compound, system, method, remark, N_contacts/A for Ti(film)–Sr(electrode) [per nm²], shortest distance from a film titanium atom to an electrode strontium atom [Å], interatomic distance averaged over Ti(film)···Sr(electrode) contacts [Å], N_contacts/A for Pb(film)–Sr(electrode) [per nm²], shortest distance from a film lead atom to an electrode strontium atom [Å], interatomic distance averaged over Pb(film)···Sr(electrode) contacts [Å]
"short-circuited asymmetric capacitor of tetragonal PbTiO3 (001) (P4mm) on SrRuO3(001) with SrO termination, topped by Pt(001)", "17 cation planes thick, ending in TiO2, cubic perovskite SrRuO3 and fcc Pt strained to fit the film, abrupt single-domain model, polarized away from the top interface, at the interface that the polarization points toward", r²SCAN+rVV10, not checked against measurements, 26.6, 3.44, 3.44, 6.6, 3.99, 3.99